| crystal | space group | method | real part of the refractive index for E ∥ a at 589 nm | index of refraction along b at a wavelength of 589 nm | refractive index nc at 589 nm |
|---|---|---|---|---|---|
| Tl2PtS2 | Pbam | r2SCAN shifted to the HSE06 gap | 4.06 | 3.93 | 5.04 |
| orthorhombic lead lutetium copper selenide PbLuCuSe3 | Cmcm | r2SCAN shifted to the HSE06 gap with spin–orbit coupling | 4.23 | 4.20 | 4.06 |